Calculated properties

| formula | symmetry | system | measured | method | remark | result |
|---|---|---|---|---|---|---|
| cubic SrTiO3 | Pm-3m, #221 | under uniaxial strain of +1.6% in the [111] direction, other dimensions fixed | - | PET-OMAD-S (machine-learned potential) | - | lowest optical phonon at the zone centre (negative if imaginary) -120.1 cm⁻¹ |
| monoclinic ordered Sn0.0625Si0.4375Ge0.5 | Cm, #8 | (100)-plane biaxial strain: +2.4%, cell clamped out of plane | - | GFN1-xTB (tight binding) | doubtful | mean electron effective mass 0.36 m_e |
| tetragonal Pb2TiSnO6 | P4/mmm, #123 | - | - | DFT-PBEsol | - | volume 13 Å³/atom |
| orthorhombic Ta2ZrC3 | Immm, #71 | - | - | DFT-PBEsol | - | volume 11 Å³/atom |
| matlockite (PbFCl) | P4/nmm, #129 | at a pressure of 4 GPa | PbFCl (matlockite, P4/nmm) at ambient pressure: refractive index 2.1 (at 589 nm) | DFT-PBEsol | - | lowest optical phonon at the zone centre (negative if imaginary) 54.97 cm⁻¹; mean electronic relative permittivity 4.967; long-wavelength refractive index (mean over directions) 2.229; birefringence (extraordinary less ordinary index) -0.136 |
| rhombohedral VTiC2 | R-3m, #166 | - | - | DFT (LDA) | - | volume 9 Å³/atom |
| 15R-ZnS | - | -1% isotropic strain within the (0001) plane | unstrained ZnS (wurtzite, P63mc): hole mass 0.6 m_e | DFT (LDA) | - | hole mass (harmonic mean over directions) 0.372 m_e |
| Pb2HfTiO6 | Pmm2 | +0.5% biaxial strain in the (001) plane | - | DFT-HSE06 | - | computed smallest direct gap 3.660 eV |
| rhombohedral CoCu2Al2 | R3m, #160 | +2% isotropic strain within the (0001) plane | - | DFT-PBE | - | computed band gap 0.0 eV |
| trigonal ordered HfS1.2Se0.8 | P3m1, #156 | +2% isotropic strain within the (0001) plane | - | SevenNet-0+D3(BJ) (machine-learned potential) | - | energy relative to the unstrained cell 7.746 meV/atom; mean in-plane stress, positive in tension 2.724 GPa |
| MnFeGa2F10 | C2/m | -3% biaxial strain in the (001) plane | - | DFT-PBE | - | net magnetic moment 0.6 μB/atom |
| TiSiO4 | Cmmm | +2% biaxial strain in the (001) plane, other dimensions held | - | DFT-PBE | - | mean distance to the nearest neighbour 1.861 Å; shortest distance from O to its first shell of neighbours 1.825 Å; longest distance from O to its first shell of neighbours 2.075 Å |
| monoclinic Au3CuSn4 | C2/m, #12 | -2% isotropic strain within the (001) plane | - | PET-OMAD-S (machine-learned potential) | - | volume 21 Å³/atom |
| rhombohedral ordered AlTe0.5Se0.5 | R3m, #160 | - | - | PBE+D3(BJ) | - | lowest optical phonon at the zone centre (negative if imaginary) 21.38 cm⁻¹ |
| orthorhombic NbTiSi4 | Amm2, #38 | - | - | DFT-PBE | - | volume 15 Å³/atom |
| rhombohedral Al2S3 | R-3c, #167 | +1.5% isotropic strain within the (0001) plane | - | DFT-PBEsol | - | energy relative to the unstrained cell 4.813 meV/atom; mean in-plane stress, positive in tension 3.071 GPa |